Computed values

According to rev-vdW-DF2, monoclinic WTa3STe7 [Pm] has a volume of 25.4 Å³/atom.
According to LDA+SOC, rock salt scandium monoselenide has a density of states N(E) averaged over approximately EF ± 0.2 eV of 0.568 states/eV per atom and a ⟨vF⟩ of 6.811 10⁵ m/s.
At the PBE level, trigonal NbSiC2 [P3m1] shows a formation energy of 0.03 eV per atom.
At the PBEsol level, tetragonal LaPd2Ge2 [I4/mmm] shows a volume of 19.0 Å³/atom.
At the BLYP level, Sr2Ti2P2OF2 [I4/mmm] shows a volume of 18.1 Å³/atom.
At the PET-OMat-S (machine-learned potential) level, cubic WO3 (tungsten trioxide) [Pm-3m] (+3% equibiaxial strain in (001)) (remark: without LO-TO splitting) shows a highest Γ-point phonon frequency of 604 cm^-1.
According to HSE06@PBE, monoclinic Sn4S2TeSe [Pm] (-2.4% equibiaxial strain in (001)) (remark: doubtful) has a calculated minimum vertical band gap of 1.007 eV.
According to LDA, orthorhombic HfSnGe2O8 [Cmm2] has a volume of 10.6 Å³/atom.
According to r2SCAN, rhombohedral GeSi3 [R3m] (-2% equibiaxial strain in (0001)) has a lowest optical phonon frequency at Γ (imaginary shown as negative) of 100.2 cm^-1.
According to LDA, an isolated sheet of InS (indium monosulfide) (remark: without LO-TO splitting) has a highest Γ-point phonon frequency of 298 cm^-1.
According to PBEsol+U, monoclinic CdZnW2O8 [P2] has a volume of 11.7 Å³/atom.
At the PBEsol level, triclinic Ga2ScAlO6 [P1] (+1.5% equibiaxial strain in (100)) shows a unit cell dimension a of 6.140 Å, a b of 6.425 Å, a lattice parameter c of 6.751 Å, a mass per unit volume of 4.668 g/cm3, a mean nearest-neighbour distance of 1.863 Å and a d_min(Al–first shell) of 1.768 Å.
At the PBEsol level, monoclinic Ru2GeSi [P21] (-3% equibiaxial strain in (001)) shows a unit cell dimension a of 4.610 Å, a b of 4.618 Å, a lattice parameter c of 4.957 Å, a mass per unit volume of 9.534 g/cm3, a mean nearest-neighbour distance of 2.385 Å and a d_min(Ge–first shell) of 2.397 Å.
According to PBEsol, InGaAl2P4 [Pm] (+1.5% uniaxial strain along [010], other dimensions held) has a harmonic average of the effective mass of holes over crystal directions of 0.372 mₑ, a ΔE vs. the undeformed cell of 2.019 meV per atom and a uniaxial stress (+ tensile, − compressive) of 2.059 GPa.
According to PBE, hexagonal Zr4AlN3 [P63/mmc] has a formation energy of -1.45 eV per atom.
According to PET-OMAD-S (machine-learned potential), LiCuIn2Se4 [I-4] (-3.6% biaxial strain in the (001) plane, other dimensions held) has a ΔE vs. the undeformed cell of 20.73 meV per atom and a ⟨σ∥⟩ (tension positive) of -4.034 GPa.